Sc4Mo2Al3C3 [C2/c]
functional: r2SCAN
electric field gradient Vzz at Mo: 5.16 ×10²¹ V/m²
ηQ(Mo): 0.85
magnitude of the Mo quadrupole coupling constant: 2.74 MHz
highest nuclear quadrupole resonance frequency of molybdenum: 0.743 MHz

Cr2CoB2 [P4/mbm]
functional: r2SCAN
electronic density of states at the Fermi level N(EF): 0.47 per eV per atom

ZnCdCsF₆ [No. 74]
functional: r2SCAN
formation energy: -2.40 eV per atom

SnAs2 [Pa-3]
functional: r²SCAN+rVV10
Re(ε) at 633 nm: 11
Im(ε) at 633 nm: 25

CmO₂ [No. 225]
functional: r2SCAN
total magnetic moment: 6 μB per formula unit
spontaneous magnetization: 1.76 T
spin polarization P at the Fermi energy: 100 %

Cd₄Pd₁₃La₆ [No. 229]
functional: r2SCAN
interband contribution to ε2 at 0.5 eV: 41
interband contribution to ε2 at 0.75 eV: 53
interband contribution to ε2 at 1 eV: 29
interband contribution to ε2 at 1.25 eV: 25
interband contribution to ε2 at 1.5 eV: 25
interband contribution to ε2 at 2 eV: 17

Ga₂Pd₄NiMg [No. 123]
functional: r2SCAN
Ga 4p orbital occupancy per atom: 2.4
normalized first moment of the occupied Ga 4p projected density of states about EF: -3.83 eV

SrIrGa2 [R-3m]
functional: r2SCAN
σ_abs/V for a small spherical nanoparticle in water at λ = 400–700 nm: 19 μm²/μm³
σ_abs/V for a small spherical nanoparticle in water at λ = 700–1350 nm: 4.5 μm²/μm³

IrB [No. 194]
functional: r2SCAN
remark: metallic, and in good metals electrons carry most of the heat
Wiedemann–Franz electronic thermal conductivity at 300 K: 96 W/(m K)
K/G: 2.46
longitudinal sound velocity vL: 5.65 km/s
sound velocity vT (shear mode): 2.90 km/s
average speed of sound: 3.25 km/s
T_Debye: 443 K
glass limit of κ_lat: 1.3 W/(m K)

PdBa₂ [No. 58]
functional: r2SCAN
average QTAIM atomic volume of Ba: 43.2 Å3
average QTAIM atomic volume of Pd: 48.5 Å3

Ca2NiPd3 [R-3m]
functional: r2SCAN
remark: metallic, and in good metals electrons carry most of the heat
K/G: 2.43
longitudinal sound velocity vL: 4.74 km/s
sound velocity vT (shear mode): 2.45 km/s
average speed of sound: 2.74 km/s
T_Debye: 312 K
glass limit of κ_lat: 0.79 W/(m K)

RuCrAs [No. 62]
functional: HSE06
calculated lowest direct bandgap: 0.38 eV

Zn₃Co [No. 139]
functional: r2SCAN
remark: metallic, and in good metals electrons carry most of the heat
K/G: 2.21
longitudinal sound velocity vL: 4.92 km/s
sound velocity vT (shear mode): 2.62 km/s
average speed of sound: 2.92 km/s
T_Debye: 374 K
glass limit of κ_lat: 1.0 W/(m K)

FeAgNaCl₄ [No. 24]
functional: r²SCAN+U
me*[010]: 21 m_0

AlNa₃Sb₂ [No. 72]
functional: r²SCAN+rVV10
electric field gradient Vzz at Al: -0.49 ×10²¹ V/m²
ηQ(Al): 0.99
magnitude of the Al quadrupole coupling constant: 1.72 MHz
highest nuclear quadrupole resonance frequency of aluminum: 0.457 MHz
electric field gradient Vzz at Sb: -15.0 ×10²¹ V/m²
ηQ(Sb): 0.05

Be₂RaP₂ [No. 139]
functional: r2SCAN
average QTAIM atomic volume of Ra: 27.7 Å3
average QTAIM atomic volume of Be: 2.4 Å3
average QTAIM atomic volume of P: 31.0 Å3

Rb2KEuCl6 [R-3m]
functional: r²SCAN+rVV10
energy above hull (E_hull): 74 meV/atom
E_coh: 3.59 eV per atom
volumetric mass density: 2.69 g/cm3

Zn₂Ag₂KCl₇ [No. 155]
functional: r²SCAN+rVV10
Zn–Cl nearest-neighbor distance: 2.25 Å
Ag–Cl nearest-neighbor distance: 2.49 Å
K–Cl nearest-neighbor distance: 3.06 Å

BeCdSe₂ [No. 122]
functional: r2SCAN
bulk modulus B0: 64 GPa

BiTlBr₄ [No. 15]
functional: r²SCAN+rVV10
Bi–Br nearest-neighbor distance: 2.78 Å
Tl–Br nearest-neighbor distance: 3.27 Å

C₁₂H₁₈Cl₃NO₂Si₂Ti [No. 2]
functional: r²SCAN+rVV10
Si 3p orbital occupancy per atom: 1.6
normalized first moment of the occupied Si 3p projected density of states about the VBM: -3.94 eV
C 2p orbital occupancy per atom: 3.1
normalized first moment of the occupied C 2p projected density of states about the VBM: -4.02 eV
O 2p orbital occupancy per atom: 4.1
normalized first moment of the occupied O 2p projected density of states about the VBM: -5.06 eV

Sn₂Ru₂CaB [No. 123]
functional: r2SCAN
interband contribution to ε2 at 0.5 eV: 9.7
interband contribution to ε2 at 0.75 eV: 12
interband contribution to ε2 at 1 eV: 34
interband contribution to ε2 at 1.25 eV: 17
interband contribution to ε2 at 1.5 eV: 14
interband contribution to ε2 at 2 eV: 14

Cu2ZnSiTe2Se2 [Fmm2]
functional: r²SCAN with spin–orbit coupling
energy separation of the spin-split valence bands: 11 meV
k-linear spin-splitting coefficient of the valence band: 0.44 eV Å
conduction-band spin splitting Δc: 13 meV
conduction band spin splitting parameter αc: 0.40 eV Å

Bi₂GaIn₇ [No. 15]
functional: r²SCAN+rVV10
In 5s orbital occupancy per atom: 1.3
normalized first moment of the occupied In 5s projected density of states about EF: -4.66 eV
In 5p orbital occupancy per atom: 1.7
Ga 4s orbital occupancy per atom: 1.2
normalized first moment of the occupied Ga 4s projected density of states about EF: -6.09 eV
Ga 4p orbital occupancy per atom: 2.2

Al₂NiCa [No. 63]
functional: r2SCAN
electronic density of states at the Fermi level N(EF): 0.45 per eV per atom

NiLa₂GeO₆ [No. 12]
functional: r²SCAN+U shifted to the HSE06 gap
long-wavelength refractive index: 2.09
electronic part of the relative permittivity (εel): 4.38
589 nm refractive index: 2.13
birefringence Δn at long wavelengths: 0.045
birefringence at 589 nm: 0.047
Abbe value: 39

AgBa₂NaH₆ [No. 225]
functional: r2SCAN
Ag–H nearest-neighbor distance: 2.01 Å
Na–H nearest-neighbor distance: 2.18 Å
Ba–H nearest-neighbor distance: 2.96 Å

SnGaPdSr [No. 160]
functional: r2SCAN
bulk modulus B0: 60 GPa

C₂₃H₂₈NO₃P [No. 1]
functional: r²SCAN+rVV10
dE_g/dP: -29.3 meV/GPa
calculated volume deformation potential of the band gap aV: 0.34 eV
calculated volume deformation potential of the minimum direct band gap: -0.09 eV
bulk modulus: 11.6 GPa

RhMnLa₂Si₄ [No. 38]
functional: r2SCAN
highest spin moment in any atom-centred sphere: 3.40 μ_B

SnPbSr₂Se₄ [No. 10]
functional: r²SCAN+rVV10
energy offset between the first and second valence bands: 0.62 eV

Ti₄Pb₂O₉F₂ [No. 12]
functional: r2SCAN
K/G: 2.15
longitudinal sound velocity vL: 5.84 km/s
sound velocity vT (shear mode): 3.13 km/s
average speed of sound: 3.50 km/s
T_Debye: 449 K
glass limit of κ_lat: 1.3 W/(m K)